formula & space group & method & result \\
\hline
IrCo$_{2}$Zr$_{5}$ & I4/mcm & DFT-r2SCAN & states at Fermi level with spin-orbit coupling 0.88 per eV per atom; cohesive energy with spin-orbit coupling 5.83 eV/atom \\
Ir5In7 & I4mm & DFT-r2SCAN & states at Fermi level with spin-orbit coupling 0.62 per eV per atom \\
Ga$_{2}$AuIr$_{2}$ & P4/mbm & DFT-r2SCAN & states at Fermi level with spin-orbit coupling 0.40 per eV per atom \\
Pd5HgAs & P4/mmm & DFT-r2SCAN & states at Fermi level with spin-orbit coupling 0.36 per eV per atom \\
ordered SrSn$_{0.25}$Si$_{0.75}$ & Pmm2 & DFT-r2SCAN & states at Fermi level with spin-orbit coupling 0.32 per eV per atom \\
AuHf$_{4}$Sb & C2/m & DFT-r2SCAN & states at Fermi level with spin-orbit coupling 0.51 per eV per atom \\
BiSnPd$_{2}$La & P4/nmm & DFT-r2SCAN & states at Fermi level with spin-orbit coupling 0.40 per eV per atom \\
UPTe & I4/mmm & DFT-r2SCAN & states at Fermi level with spin-orbit coupling 0.31 per eV per atom \\
Ga$_{2}$PtBa & Cmcm & DFT-r2SCAN & states at Fermi level with spin-orbit coupling 0.49 per eV per atom \\
Sn$_{2}$LaCa & Amm2 & DFT-r2SCAN & states at Fermi level with spin-orbit coupling 0.66 per eV per atom \\
Pd2Pt3Ge2 & C2/m & DFT-r2SCAN & states at Fermi level with spin-orbit coupling 0.37 per eV per atom \\
Au$_{2}$Pd$_{3}$Y$_{2}$ & C2/m & DFT-r2SCAN & states at Fermi level with spin-orbit coupling 0.34 per eV per atom \\
InAuMgLa & F-43m & DFT-r2SCAN & states at Fermi level with spin-orbit coupling 0.38 per eV per atom \\
PtMgCa$_{2}$O$_{6}$ & P2$_{1}$/c & DFT-r2SCAN & states at Fermi level with spin-orbit coupling 0.33 per eV per atom; cohesive energy with spin-orbit coupling 4.94 eV/atom \\
RhIrAl2 & P4/mmm & DFT-r2SCAN & states at Fermi level with spin-orbit coupling 0.30 per eV per atom; cohesive energy with spin-orbit coupling 5.80 eV/atom \\
V$_{3}$HfB$_{4}$ & Pmm2 & DFT-r2SCAN & states at Fermi level with spin-orbit coupling 0.29 per eV per atom; cohesive energy with spin-orbit coupling 6.40 eV/atom \\
Pt$_{2}$Pd$_{8}$Ni & C2/m & DFT-r2SCAN & states at Fermi level with spin-orbit coupling 1.20 per eV per atom \\
Ga$_{8}$PtLa$_{2}$ & P4/mmm & DFT-r2SCAN & states at Fermi level with spin-orbit coupling 0.35 per eV per atom \\
Al$_{5}$MnHf & P4/mmm & DFT-r2SCAN & states at Fermi level with spin-orbit coupling 0.27 per eV per atom; cohesive energy with spin-orbit coupling 4.18 eV/atom \\
V$_{2}$SnO$_{6}$ & P-31m & DFT-r2SCAN & states at Fermi level with spin-orbit coupling 0.05 per eV per atom \\
In$_{3}$PdIr$_{2}$Mg$_{3}$ & P-62m & DFT-r2SCAN & states at Fermi level with spin-orbit coupling 0.38 per eV per atom \\
BaIr2Ga3 & Cmcm & DFT-r2SCAN & states at Fermi level with spin-orbit coupling 0.42 per eV per atom \\
NbFeRbTe$_{3}$ & P2$_{1}$/m & r2SCAN+rVV10 & states at Fermi level with spin-orbit coupling 0.07 per eV per atom \\
Pb$_{2}$RbF$_{7}$ & Cmmm & DFT-r2SCAN & states at Fermi level with spin-orbit coupling 0.23 per eV per atom \\
Ag$_{2}$AcF$_{6}$ & C2/m & DFT-r2SCAN & states at Fermi level with spin-orbit coupling 0.33 per eV per atom \\
In$_{3}$Au$_{2}$Hf$_{3}$ & P-62m & DFT-r2SCAN & states at Fermi level with spin-orbit coupling 0.55 per eV per atom \\
Sn$_{3}$Co$_{2}$La$_{3}$ & C2/m & DFT-r2SCAN & states at Fermi level with spin-orbit coupling 0.50 per eV per atom \\
Bi$_{2}$Pd$_{3}$S$_{2}$ & C2/m & DFT-r2SCAN & states at Fermi level with spin-orbit coupling 0.32 per eV per atom \\
SnAgSe$_{2}$ & P4/mmm & DFT-r2SCAN & states at Fermi level with spin-orbit coupling 0.50 per eV per atom \\
Au$_{3}$HfSc$_{2}$ & Cmmm & DFT-r2SCAN & states at Fermi level with spin-orbit coupling 0.77 per eV per atom \\
ordered Hf$_{0.5}$Zr$_{0.5}$Pd$_{2}$Zn & P4/mmm & DFT-r2SCAN & states at Fermi level with spin-orbit coupling 0.54 per eV per atom \\
ordered Zr$_{2}$Sn$_{0.5}$Si$_{0.5}$C & P-6m2 & DFT-r2SCAN & states at Fermi level with spin-orbit coupling 0.31 per eV per atom \\